First-principles data

Q: What does DFT (r2SCAN) give for a (112̄0) slab of trigonal Zr₁₁NbSn₆ (space group P3̄1m)?
A: The surface energy σ is 1.61 J/m².

Task: estimate the DFT (r2SCAN) result for the (10-13) surface of RhPt5 (space group P-3m1).
Answer: WF 5.59 eV